Calculated properties

When BiSb3Se6 (Pm) is calculated with r²SCAN+D3(BJ), the mean Bi–neighbor distance (6 nearest neighbors) is 2.944 Å and the mean Sb–neighbor distance (6 nearest neighbors) is 2.905 Å.
When Na3Bi2SbTe6 (C2/m) is calculated with r2SCAN meta-GGA, the mean Bi–neighbor distance (6 nearest neighbors) is 3.153 Å and the mean Sb–neighbor distance (6 nearest neighbors) is 3.097 Å.
When BiSbTe<sub>2</sub>S (P2/m, #10) is calculated with r²SCAN+D3(BJ), the mean Bi–neighbor distance (6 nearest neighbors) is 2.997 Å and the mean Sb–neighbor distance (6 nearest neighbors) is 2.962 Å.
When Bi<sub>3</sub>SbSe<sub>6</sub> (Pm, #6) is calculated with r²SCAN+D3(BJ), the mean Bi–neighbor distance (6 nearest neighbors) is 2.957 Å and the mean Sb–neighbor distance (6 nearest neighbors) is 2.915 Å.